crystal & system & theory & remark & ⁶⁷Zn isotropic hyperfine interaction A$_{iso}$ [MHz] & ⁶⁷Zn anisotropic hyperfine constant b (A∥ = a + 2b) [MHz] \\
\hline
zincite (ZnO) & Ni at the Zn position (Ni$_\text{Zn}$), charge +1, spin 3/2, about C3v symmetry, nucleus: Zn with 4 O at 1.95 to 2.04 Å, 3.22 Å from the atom with the most spin, mean of 3 alike & DD-PBE0 on HSE06 geometries & the isotropic part lacks core polarization & -0.83 & 0.21 \\